(0001)-oriented C₃Hf₄O₂ surface in P3̄m1
functional: r2SCAN
surface energy γ: 0.0 J/m2

GaMn₅Si in P4/nmm
functional: r2SCAN
net spin moment: 0.0 μB/atom

Ti2Co3Ni3 in P63/mmc
functional: r2SCAN
B_0: 198 GPa

Fe₃Si in Pm3̄m
functional: r2SCAN with the RPA's correction
average vacancy-set energy with RPA correction: 1.72 eV

(001)-oriented Al₂FeSi₂W surface in Pmma, no spin
functional: r2SCAN
surface energy γ: 1.7 J/m2

Ta2NbW4Re2 in I4/mmm, (114) surface
functional: r2SCAN
WF: 4.2 eV

B₂FeIr₅Lu₂ in P4/mbm
functional: r2SCAN
ρ: 16.60 g cm⁻³
formation energy with respect to competing phases: -29 meV per atom
cohesive energy: 6.90 eV per atom
electronic DOS g(E_F): 0.27 per eV per atom

As₂CdMgZn in P3m1
functional: r2SCAN
B_0: 32 GPa